DFT results

Ba2ZrTiO6 (space group P4/mmm), -3% uniaxial strain along [110], other dimensions held
functional: PBEsol
mean distance to the nearest neighbour: 2.146 Å
shortest distance from Ti to its first shell of neighbours: 1.903 Å
longest distance from Ti to its first shell of neighbours: 2.051 Å

CeNiSi₂ (space group No. 63), under biaxial strain of -3% in the (001) plane, other dimensions fixed
functional: PBE
mean distance to the nearest neighbour: 2.448 Å
shortest distance from Si to its first shell of neighbours: 2.240 Å
longest distance from Si to its first shell of neighbours: 2.373 Å

HfSn3Se6S2, sheet, -1.5% biaxial strain in its plane
functional: PBEsol
mean distance to the nearest neighbour: 2.627 Å
height between the outermost atoms: 3.274 Å
shortest distance from Sn to its first shell of neighbours: 2.597 Å
longest distance from Sn to its first shell of neighbours: 2.696 Å

AlNbAs2Br2, sheet, -1.6% biaxial strain in its plane
functional: PBEsol
mean distance to the nearest neighbour: 2.513 Å
height between the outermost atoms: 3.381 Å
shortest distance from Br to its first shell of neighbours: 2.598 Å
longest distance from Br to its first shell of neighbours: 2.741 Å

GaTe, sheet, under an in-plane biaxial strain of +1.6%
functional: PBE
mean distance to the nearest neighbour: 2.601 Å
height between the outermost atoms: 4.968 Å
shortest distance from Ga to its first shell of neighbours: 2.479 Å
longest distance from Ga to its first shell of neighbours: 2.722 Å

NbWSe₃Te (space group No. 156), under biaxial strain of +2% in the (0001) plane, other dimensions fixed
functional: rev-vdW-DF2
mean distance to the nearest neighbour: 2.625 Å
shortest distance from Te to its first shell of neighbours: 2.745 Å
longest distance from Te to its first shell of neighbours: 2.745 Å

Hf₂Au (space group No. 139), under biaxial strain of +4.5% in the (001) plane, other dimensions fixed
functional: PBE
mean distance to the nearest neighbour: 3.060 Å
shortest distance from Au to its first shell of neighbours: 3.060 Å
longest distance from Au to its first shell of neighbours: 3.392 Å

La₅Pb₃ (space group No. 193), at the lattice parameters of La₅Sn₃
functional: PBE
mean distance to the nearest neighbour: 3.312 Å
mean distance from the Pb site to its 11 nearest neighbours: 3.581 Å

CoCuSi₂ (space group No. 26), under biaxial strain of +2.25% in the (001) plane, other dimensions fixed
functional: PBEsol
mean distance to the nearest neighbour: 2.301 Å
shortest distance from Co to its first shell of neighbours: 2.263 Å
longest distance from Co to its first shell of neighbours: 2.381 Å

HfGeO4 (space group Cmmm), +3.6% shear strain between [001] and [100]
functional: PBEsol
mean distance to the nearest neighbour: 1.941 Å
shortest distance from O to its first shell of neighbours: 1.898 Å
longest distance from O to its first shell of neighbours: 2.100 Å

KGdSeTe (space group No. 160), under biaxial strain of +2.25% in the (0001) plane, other dimensions fixed
functional: PBE
mean distance to the nearest neighbour: 3.143 Å
shortest distance from Gd to its first shell of neighbours: 2.981 Å
longest distance from Gd to its first shell of neighbours: 3.151 Å

Hf₃Ge (space group No. 223), at the lattice parameters of Nb₃Ge
functional: PBE
mean distance to the nearest neighbour: 2.658 Å
mean distance from the Hf site to its 14 nearest neighbours: 3.000 Å

PdMg (space group No. 221), at the lattice parameters of PdAl
functional: r2SCAN
mean distance to the nearest neighbour: 2.643 Å
mean distance from the Mg site to its 8 nearest neighbours: 2.643 Å

Y2GaP3 (space group P-6m2), on the lattice of Sc2GaP3
functional: LDA
mean distance to the nearest neighbour: 2.566 Å
mean distance from the Y site to its 8 nearest neighbours: 2.768 Å

HfNbCN (space group No. 160), at the lattice parameters of HfWCN
functional: r2SCAN
mean distance to the nearest neighbour: 2.215 Å
mean distance from the Nb site to its 6 nearest neighbours: 2.226 Å

HfMnGe (space group No. 189), [0001] axis strained by +1.5%, remaining dimensions unchanged
functional: PBEsol
mean distance to the nearest neighbour: 2.571 Å
shortest distance from Mn to its first shell of neighbours: 2.468 Å
longest distance from Mn to its first shell of neighbours: 3.044 Å

TaVSi₄ (space group No. 3), under biaxial strain of +3% in the (001) plane, other dimensions fixed
functional: LDA
mean distance to the nearest neighbour: 2.551 Å
shortest distance from Si to its first shell of neighbours: 2.504 Å
longest distance from Si to its first shell of neighbours: 3.249 Å

ordered In₀.₅GaAl₀.₅O₃ (space group No. 8), under biaxial strain of +1.5% in the (001) plane, other dimensions fixed
functional: PBEsol
mean distance to the nearest neighbour: 1.868 Å
shortest distance from In to its first shell of neighbours: 2.098 Å
longest distance from In to its first shell of neighbours: 2.229 Å

ordered W₀.₂₅Mo₀.₇₅Te₂ (space group No. 6), [010] axis strained by +1%, remaining dimensions unchanged
functional: PBE+D3(BJ)
mean distance to the nearest neighbour: 2.737 Å
shortest distance from Mo to its first shell of neighbours: 2.700 Å
longest distance from Mo to its first shell of neighbours: 2.884 Å

InAsSTe₂, sheet
functional: PBEsol
mean distance to the nearest neighbour: 2.741 Å
height between the outermost atoms: 6.596 Å
lattice constant a: 3.988 Å
mean distance from the As site to its 3 nearest neighbours: 2.561 Å

YAlN₂ (space group No. 166), at the lattice parameters of InAlN₂
functional: PBEsol
mean distance to the nearest neighbour: 2.137 Å
mean distance from the Y site to its 6 nearest neighbours: 2.294 Å

ordered BaHf₀.₅Zr₀.₅O₃ (space group No. 225), at the lattice parameters of Ba₂ZrTiO₆
functional: LDA
mean distance to the nearest neighbour: 2.188 Å
mean distance from the Hf site to its 6 nearest neighbours: 2.017 Å

MoS₂, sheet, at the lattice parameters of VS₂
functional: LDA
mean distance to the nearest neighbour: 2.401 Å
height between the outermost atoms: 3.215 Å
mean distance from the Mo site to its 6 nearest neighbours: 2.401 Å

CaSrTi2O6 (space group Amm2), -3% biaxial strain in the (001) plane, other dimensions held
functional: r2SCAN
mean distance to the nearest neighbour: 2.003 Å
shortest distance from Ti to its first shell of neighbours: 1.855 Å
longest distance from Ti to its first shell of neighbours: 1.993 Å